DFT results

Formula  Case  Theory  Remark  ⁶⁹Ga isotropic hyperfine coupling [MHz]  ⁶⁹Ga anisotropic hyperfine parameter b (A∥ = a + 2b) [MHz]
hexagonal GaN  V_{N}–Mn_{Ga} center, charge 0, spin 5/2, about Cs symmetry, nucleus: Ga with 4 N at 1.91 to 1.95 Å, 3.16 Å from the atom with the most spin  PBEsol on HSE06 geometries  the isotropic part lacks core polarization  13.0  0.78